Computed values

[r2SCAN+rVV10] a 3-atom Mo cluster on bare β-Si3N4(0001), lowest form found, unreacted with the surface (remark: this method missed its lab check; the surface is metastable, as it has a lower form): energy released per atom when isolated adatoms aggregate into the cluster (positive if exothermic) = 0.04 eV, E_f/atom, referenced to the bulk metal = 0.84 eV, energy released per atom on forming the adsorbed cluster from free gas-phase atoms (positive if exothermic) = 5.15 eV
[ωB97X-D3(BJ)] the reactant complex of the gas-phase abstraction WOF4 + H → WOF3 + HF, doublet: ΔS(298 K, 1 bar) relative to separated reactants = -44.0 J/(mol K), q_Hirshfeld (first reactant fragment) = 0.00 e, net spin population on the first reactant fragment = 0.01
[DFT (LDA)] perovskite-type SrTiO3 in which zirconium replaces 1 of the titanium atoms in 4 formula units, (111) film at +2% biaxial strain, space group P1, pseudocubic axes a ≤ b ≤ c, single domain at 0 K and fixed strain (remark: the same calculation in r2SCAN+rVV10 missed its lab check; for one orientation of the dopants; the cell is polar, so this may be a frozen ferroelectric's response; omits the quantum motion that keeps real SrTiO3 non-polar): average total (electronic + ionic) dielectric constant = 84.5, static k value in the film thickness direction = 99.7, a-axis static dielectric constant = 105, b-axis static dielectric constant = 99.2, c-axis static dielectric constant = 48.9
[r2SCAN+rVV10] vacuum-separated ZrO2 (210) slab containing 5 cation planes and constructed from the antipolar orthorhombic structure (space group Pbca), pristine surface, indexed using lattice parameters 10.1, 5.3 and 5.1 Å (remark: not checked against measurements): cation interlayer distance d_1,2, counted from the higher-vacuum-level face = 1.862 Å, cation interlayer distance d_2,3, counted from the higher-vacuum-level face = 1.624 Å, cation interlayer distance d_3,4, counted from the higher-vacuum-level face = 2.189 Å, cation interlayer distance d_4,5, counted from the higher-vacuum-level face = 1.321 Å
[DLPNO-CCSD(T)/CBS//B3LYP-D4 plus ωB97M-V/SMD solvation] the aqueous cleavage of the Si-Ge bond of SiH2F-GeH3 (a cluster model of SiGe) by water, 3 further explicit waters, in pure water, associative path (remark: this method missed its lab check; the change with temperature is unreliable; ωB97M-V's barriers for Ge and SiGe are far above those from measured etch rates): log10 of the Eyring rate constant per bond (s⁻¹) in pure water at 80 °C = -1.0, log10 of the Eyring rate constant per bond (s⁻¹) in pure water at 160 °C = -0.1
[LAK on r2SCAN geometries] a-InGaZnO4 model prepared by cooling at 270 K/ps, O atom (bonded to 1 In, 1 Ga and 1 Zn at 1.85 to 2.08 Å), pristine, quenched model 3 (remark: such values missed their lab check; a learned potential made the glass): nuclear quadrupole coupling constant C_Q of ¹⁷O = 4.07 MHz
[rev-vdW-DF2] Rh(CH2CHCH)/Rh(211): total net Bader charge summed over the adsorbate atoms = -0.13 e, work function change upon adsorption at one adsorbate per 1.07 nm² = -0.45 eV, highest harmonic vibrational frequency of the adsorbate = 3048 cm-1
[B2GP-PLYP-D3(BJ)//ωB97X-D3(BJ)] the gas-phase dissociative electron attachment e⁻ + ZnCl(OCH2CF3) → ZnCl + OCH2CF3⁻ (remark: not checked against measurements): thermochemical onset at 0 K = 1.27 eV
[DFT-PBEsol] copper in Fm-3m, no. 225, In impurity on the (111) surface, unreconstructed stepped (332) surface, 11.7 Å wide terraces, close-packed B steps with triangular microfacets, one first-layer Cu at the terrace center replaced by In every 7.6 Å parallel to the step: height relative to the unrelaxed terrace = 0.58 Å, minimum In-Cu distance = 2.63 Å
[r2SCAN + Boltzmann transport with a constant relaxation time] LaPd2Ga3 in P6/mmm, no. 191, r2SCAN-relaxed structure (remark: this method missed its lab check on Hall coefficients for a constant mean free path): ordinary low-field Hall coefficient R_H for B ∥ a at 295 K (negative for electrons) = 1.05 ×10⁻¹⁰ m³/C, ordinary Hall resistivity per unit field ρ_H/B at 295 K for weak B along c (negative for electron-like conduction) = 0.644 ×10⁻¹⁰ m³/C, ordinary ⟨R_H⟩ (295 K, B → 0, orientation average) = 0.914 ×10⁻¹⁰ m³/C
[transition-state theory on r2SCAN+rVV10] non-crystalline Ta2O5 with 4.7 OH nm⁻², on which O-H* + MoF6 → O-MoF5* + HF has taken place, reaction MoF5* + H2 → MoHF4* + HF, 1.27 nm² surface unit cell, gas-phase pressure of 10 Pa (remark: not checked against measurements; a lower path may exist; one patch of a glass that a learned potential made; the precursor's own reaction is doubtful; the slab has a lower form): log10 of the net rate per site in s⁻¹ at 150 °C, ignoring competing reactions = -14.2, log10 of the net rate per site in s⁻¹ at 250 °C, ignoring competing reactions = -11.1, log10 of the net rate per site in s⁻¹ at 350 °C, ignoring competing reactions = -9.0, log10 of the net rate per site in s⁻¹ at 450 °C, ignoring competing reactions = -7.5
[DFT-r2SCAN] amorphous In-Ga-Zn oxide (In:Ga:Zn = 4:1:1), O atom (bonded to 1 In and 2 Ga; 3.46 Å from the defect) at an O vacancy (charge +2; the missing O was bonded to 3 In and 1 Zn; nearest metals In at 2.3 Å, In at 2.4 Å, In at 2.4 Å, Zn at 2.7 Å and Ga at 3.6 Å) (remark: such values missed their lab check; a learned potential made the glass; includes a lasting rearrangement of the glass): nuclear quadrupole coupling constant C_Q of ¹⁷O = 5.16 MHz, asymmetry parameter η of the electric field gradient tensor = 0.58
[r2SCAN+rVV10] organosilicate glass (SiCOH) with one methyl group to three Si (modelled as Si30C10O55H30), reaction Si-O + H2 → Si-H + H-O of one molecule with one Si-O bond, at one 1.63 Å bond picked for a low product, with the attacked Si bonded to 3 O and 1 C, and the leaving O to 2 Si at an angle of 145° to the bond, in the product (remark: the glass is a bond-switching model): interatomic distance from the attacked Si center to the leaving-group O = 4.19 Å, distance of the molecule's attacking hydrogen atom from the attacked silicon atom = 1.48 Å, r(attacking H···transferred H) = 3.61 Å, distance d(O–H) between the leaving and transferred atoms = 0.97 Å
[PBEsol ΔSCF on r2SCAN+rVV10 geometries] clean CoSi2(111) surface with Si–Co–Si trilayer termination, surface Si atom (bonded to 3 Co and 2 Si, and to O of the adsorbate; 1.4 Å below the adsorbate-free surface's top heavy atom) beside reacted N2O (split into N2 (on Co) and O (on Si)), surface coverage 0.91 nm⁻² (remark: its lab check passed, but had no case like this; other products may be lower): E_B(Si 2p3/2) (E_F = 0, calibrated to one experimental line) = 100.04 eV, Si 2p3/2 BE shift from the substrate signal = 0.46 eV
[r2SCAN+rVV10] substitutional F on the O site at the 180° (11-20) domain wall of LiNbO3 (R3c), Y-type domain wall, defect charge +1, position (0.875, 0.25, 0.625) referred to the paraelectric parent's rhombohedral cell, one defect per 82 Å² in the wall plane (remark: not checked against measurements; uncorrected for its images' field, which can attract the wall): E_bind (defect–wall, positive when attractive) = 0.062 eV, absolute difference in defect energy between the two domains = 0.000 eV
[optB88-vdW//rev-vdW-DF2] dissociation of adsorbed Ti(C2H4)F3 into adsorbed TiF3 and C2H4 on the Al-terminated Al3Ti(110) surface (remark: the same calculation in rev-vdW-DF2 missed its lab check): barrier height from the adsorbed reactant to the transition state = 0.82 eV
[DFT-PBEsol] w-AlN:(Si,C) with Si substituting 2.08% of cations and C substituting 2.08% of anions, relaxed lattice parameters and positions (zero stress), one Al47SiCN47 SQS, no configurational averaging: static dielectric constant perpendicular to c at fixed strain = 8.34, static dielectric constant parallel to c at constant strain, ε_∥^S = 9.93
[PBEsol ΔSCF on r2SCAN+rVV10 geometries] clean (110)-oriented InAs surface (remark: its calibration, in a metal, may not carry over): In 3d5/2 binding energy (interior line, about 5 Å deep, referenced to the vacuum level, calibrated to one measured line) = 448.92 eV, As 3d5/2 binding energy (interior line, about 5 Å deep, referenced to the vacuum level, calibrated to one measured line) = 45.45 eV
[RPBE on rescaled rev-vdW-DF2 geometries] S in place of one Ta atom 3.3 Å below the Si-terminated TaSi2(10-12) surface, S relaxes off the site (remark: the same calculation in rev-vdW-DF2 missed its lab check on pure metals; a host atom moved far off its site; metastable, as a structure with a displaced host atom lies lower): S_Ta defect formation energy with chemical potentials from gas-phase H2S minus H2 for S and the elemental solid for Ta = 3.96 eV, ΔE_seg (this site minus the equivalent site at 4.2 Å depth) = -0.49 eV
[optB88-vdW//rev-vdW-DF2] scission of SiClI2* into SiI2* and Cl* on the (100) face of the δ phase of Ni2Si terminated by Ni (axes b < a < c) (remark: not checked against measurements; a bond is so stretched that an adsorbate may be little more than its pieces): ΔE of reaction with adsorbates at infinite separation = -0.08 eV
[DD-r2SCAN] monoclinic hafnium oxide, Pd_Hf center, net magnetization 1 μB (q = +1), 0 μB (q = 0) (remark: the host itself traps this carrier about as well): E(1+/0) - E_VBM = 1.00 eV, E_CBM - E(1+/0) = 5.58 eV
[RPBE//r2SCAN+rVV10] Si(111), each top Si atom capped by one H, after adsorption of 5.2 HCl nm⁻², removal of one surface atom as SiCl3(g), surface unit cell of 1.15 nm² (remark: not checked against measurements; a rebuilt layer, which a real surface needn't reach; an upper bound): lowest removal energy found among the sites, with any ligands supplied by the surface = 2.57 eV
[DFT-r2SCAN] missing O atom with F added, near the boundary of amorphous HfO2 on amorphous InGaZn4O7, 6.7 angstroms inside the InGaZn4O7 (amorphous) from interface 1 (remark: one site in one model; shallow levels aren't counted): stable charge state across the a-InGaZn4O7 band gap = 1 e
[scalar-relativistic r2SCAN] isolated system of one neutral gallium atom and one neutral rhenium atom, most stable electronic state found: gap from the lowest to the next electron configuration found with the atoms 1.1 Å apart = 0.41 eV, gap from the lowest to the next electron configuration found with the atoms 1.2 Å apart = 0.26 eV, gap from the lowest to the next electron configuration found with the atoms 1.3 Å apart = 0.75 eV, gap from the lowest to the next electron configuration found with the atoms 1.4 Å apart = 0.10 eV, gap from the lowest to the next electron configuration found with the atoms 1.5 Å apart = 0.87 eV, gap from the lowest to the next electron configuration found with the atoms 2 Å apart = 0.84 eV